Calculated properties

transition state of the gas-phase addition MoO2(acac)2 + H2 → Mo(acac)2(OH)2, singlet path; acac: acetylacetonate by ωB97X-D3(BJ) → length of the breaking H–H bond 1.05 angstrom, Mayer bond index of the cleaving H–H bond 0.46, bond-forming H···O distance 1.30 angstrom, Mayer bond order of the forming H-O bond 0.42
gas-phase addition of H2 to WOCl4 to form WH(OH)Cl4 by ωB97X-D3(BJ) → H···H separation in the product (cleaved bond) 3.58 angstrom, Mayer BO of the ruptured H-H bond at the product geometry 0.00, new W–H bond length in the product 1.66 angstrom, Mayer bond order (MBO) of the newly formed W–H bond in the product 0.90, new H–O bond length in the product 0.98 angstrom, Mayer bond order (MBO) of the newly formed H–O bond in the product 0.91
H + Si2H6 → H2 + SiH3SiH2 (abstraction, gas phase) by ωB97X-D3(BJ) → new H-H bond length (product 2) 0.76 angstrom, H–H Mayer bond order (newly formed bond, second product) 1.00
the gas-phase oxidative addition PtCl2(CO)2 + H2 → PtH2Cl2(CO)2 by ωB97X-D3(BJ) → H···H separation in the product (cleaved bond) 2.00 angstrom, Mayer BO of the ruptured H-H bond at the product geometry 0.06, new Pt–H bond length in the product 1.55 angstrom, Mayer bond order (MBO) of the newly formed Pt–H bond in the product 0.82, q(Pt) (Hirshfeld, product) 0.36 e